Computed values

| Crystal | Symmetry | System | Functional | Remark | Result |
|---|---|---|---|---|---|
| amorphous SiO2 with 4.1 OH per nm² | - | O atom (in a molecule with no bond to the surface; bonded to H and Si; accepting an H bond from O, donating an H bond to O) of intact adsorbed SiMe3(OH), coverage 0.69 per nm² | r²SCAN+rVV10 | one small patch, and a learned potential made the glass; the surface is metastable, as it has a lower form | bond length d(O-H) 0.97 Å; bond length d(O-Si) 1.68 Å; H···A hydrogen-bond length (accepted from O) 1.60 Å; H-to-acceptor separation in the H bond donated to oxygen 1.87 Å; z coordinate relative to the highest non-hydrogen atom of the slab without adsorbate -0.6 Å |
| boron nitride | - | B recoil, hexagonal BN structure, bonded to 3 N, 192-atom cell at 0 K, at r2SCAN+rVV10's lattice, kicked along [0.37 -1 0.63 0.62], 58° from pointing at a bonded neighbour, on a line that passes 0.6 Å from the N atom 4.1 Å ahead, one trajectory after a recoil of 39.1 eV | r²SCAN molecular dynamics | - | PKA displacement at t = 2.13 fs 0.55 Å; PKA displacement at t = 2.99 fs 0.77 Å; PKA displacement at t = 4.8 fs 1.19 Å; PKA displacement at t = 6.71 fs 1.62 Å; PKA displacement at t = 10.36 fs 2.37 Å; PKA displacement at t = 14.99 fs 3.20 Å |
| saddle point for the gas-phase Al(CH3)2Cl + BBr3 → Al(CH3)BrCl + BBr2CH3 ligand-exchange reaction | - | singlet path | ωB97X-D3(BJ) | - | Al···C separation in the bond undergoing cleavage 1.99 Å; MBO(Al–C) for the breaking bond 0.90; B···Br separation in the bond undergoing cleavage 1.98 Å; MBO(B–Br) for the breaking bond 1.05; Al-Br distance (forming bond) 2.57 Å; Mayer bond order of the incipient Al···Br bond 0.41 |
| gas-phase ion-pair formation e⁻ + Mn(MeCp)(CO) → Mn(MeCp)⁻ + CO⁺ + e⁻ | - | - | CCSD(T)//ωB97X-D3(BJ) | not checked against measurements; spin-contaminated | thermochemical onset at 0 K 13.85 eV |
| Mn diffusion in bulk Cu | - | - | RPBE+D4 | the same calculation in r2SCAN missed its lab check | energy difference between substitutional Mn and the most stable state of Mn there 0.00 eV; energy of the Mn_Cu–v_Cu pair above the most favourable Mn configuration there 1.69 eV |
| ditungsten carbide | P-31m | Au_W center, rich limits set by the pure elements or spontaneous vacancies, ignoring other compounds | optB86b-vdW on r²SCAN geometries | not checked against measurements | heat of solution of bulk gold at the W-rich limit 2.62 eV; heat of solution of bulk gold at the C-rich limit 2.55 eV |
| monoclinic hafnium oxide | P21/c | nearest-neighbor F_O–Ba_Hf pair, charge 0, spin 1/2, on the O site with 3 Hf at a mean 2.08 Å, about C1 symmetry, nucleus: O with 1 O at 2.04 Å and 4 Hf at 2.13 to 2.76 Å, with the most spin | DFT-HSE06 | this charge is never the stable one | ¹⁷O isotropic hyperfine coupling constant -84.1 MHz; anisotropic ¹⁷O hyperfine coupling constant b (A∥ = a + 2b) -86.5 MHz; ¹⁷O quadrupolar coupling constant CQ -7.51 MHz; nuclear quadrupole coupling asymmetry η 0.11; N↑ − N↓ in the atom's Voronoi cell 0.525 electrons; Ns↑ − Ns↓ in the atom's PAW sphere 0.014 electrons |
| clean (110) InP | - | reaction Bi(CH3)3(g) → Bi(CH3)2* + CH3* (dissociative adsorption; Bi(CH3)2 goes to the P atom and CH3 to the In atom) at two bonded surface atoms (bare In and bare P), 1.47 nm² cell | r²SCAN+rVV10 | its k-points omit Γ, so the gap may be too wide | slab HOMO energy vs. vacuum before reaction -5.61 eV; lowest unoccupied eigenvalue of the slab prior to the step (E_vac = 0) -3.66 eV |
| supported Mn_6 cluster on bare ZrN(100) | - | lowest flat-lying form | r²SCAN+rVV10 | - | shortest intracluster Mn–Mn distance 2.89 Å; minimum distance to surface N atoms 2.08 Å; sum of the Bader charges of the cluster atoms 0.13 e; ms of the cluster (Hirshfeld, net) 27.0 μB; adhesion energy of the cluster to the support, without cluster relaxation energy (positive = attractive) 11.68 eV |
| vitreous GeSe2 | - | reaction Ge-Se + HBr → Ge-Br + H-Se of one molecule with one Ge-Se bond, lowest found in a search over such bonds | r²SCAN+rVV10 | barely checked against measurements; a learned potential made the glass; probably about 0.2 eV too low, to judge by coupled cluster on molecules | transition state energy ETS (referenced to the free gas and pristine glass) 0.16 eV |
| clean Al(111) | - | ordered monolayer of the phosphonic acid C18H39O3P (R-PO(OH)2 → RPO3* + H2, R = octadecyl) | optB88-vdW on rev-vdW-DF2 geometries | not checked against measurements; a thicker slab binds a little more weakly; a small difference, which magnifies errors; at one density or more, the molecules pull a cation off the surface, and may etch it | reaction energy per additional molecule as coverage goes from 4.15 to 4.84 nm⁻² (negative if favourable) -11.3 eV |
| clean (001) face of TiSi2 in the C54 structure | - | C atom (bonded to 2 C and 2 Co) of intact adsorbed dicobalt hexacarbonyl tert-butylacetylene, coverage 0.64 per nm² | PBEsol ΔSCF on r²SCAN+rVV10 geometries | not checked against measurements; the thin slab distorts; the surface is metastable, as it has a lower form; partly dissociated, with a bond stretched by over 18% | core-level C 1s binding-energy shift (relative to C bonded to 2 C and 2 Co in gaseous CCTBA, after adding the adsorbate-free surface's work function) -2.84 eV |
| gaseous TaI3 | - | name: tantalum triiodide | binary-encounter-Bethe (BEB) theory on G0W0 levels//ωB97X-D3(BJ) | not checked against measurements; a ground state's spin is unsure | electron-impact TICS at 8 eV 0.122 Å²; electron-impact TICS at 10 eV 0.631 Å²; electron-impact TICS at 12 eV 2.96 Å²; electron-impact TICS at 15 eV 7.58 Å²; electron-impact TICS at 20 eV 13.2 Å²; electron-impact TICS at 30 eV 19.3 Å² |
| α-phase Ga2O3 (R-3c) where Al occupies 1.56% of the Ga sites, dopant density 6.5 × 10²⁰ cm⁻³ | - | periodic array of neutral dopants, at the undoped r2SCAN lattice, no spin-orbit coupling | LAK on r²SCAN geometries | not checked against measurements | v_doped/v_undoped (conduction band velocity, supercell folding corrected, at the filling level for one electron per dopant) 1; retained spectral weight (unfolded conduction band, at the level for 1 electron/dopant) 100 %; Al contribution to the conduction band at the energy reached by filling it with one electron per dopant 0.2 %; wavefunction weight of the undoped conduction band on the replaced atom, at the nominal Fermi level for one electron per impurity atom 0.9 % |
| plasma-free ALD of Ru on Ru(10-11) with Ru(CH2=CHCH=CH2)(C6H5C2H5) pulsed first, O3 second and H2 third | - | doses: 10 Pa for 2 s then 100 Pa for 10 s then 100 Pa for 10 s, with 5 s purges, PhEt: ethylbenzene | a mean-field microkinetic model on RPBE//rev-vdW-DF2 (worse than guessing on published processes) | this model missed its lab check; the precursor already loosens a ligand as it lands; the model has no sink for the precursor's carbon, so any that stays limits growth; no sign that the precursor is stable; saturation is unsure, as dense layers rebuild the surface | ALD process window, max. temperature (50–400 °C scanned) 400 °C |
| reaction RhCl(CO)2* → RhCl(CO)* + CO* on Si-terminated MnP-type RhSi(011) (axes b < a < c) precovered with 12.6 H per nm² | - | 1.58 nm² cell | rev-vdW-DF2 | this method missed its lab check on clean surfaces' barriers; the barrier may be too high, as the path starts above the reactants' lowest state; the saddle has no imaginary mode on a rigid slab; the layer rearranges into a higher form than its reference, and a lower one may exist | TS energy vs. gas-phase reactant -1.05 eV; ΔΔE_TS (covered − clean, each vs. gas phase) 1.96 eV |